We ran HISS on nitrogen interstitial near the heterointerface of an amorphous Al2O3 film on amorphous InGa3Zn2O8 (0.7 Å into the amorphous InGa3Zn2O8 from interface 2, bonded to 1 In + 2 O at charge +3, bonded to 1 Ga + 1 O + 2 Zn at charge -1) (remark: one site in one model; the glass itself may hold the carrier; includes a wider rearrangement of the stack; the same calculation in HSE06 missed its lab check) and found that its transition level above valence band of amorphous InGa3Zn2O8 (+1/0) is 2.94 eV.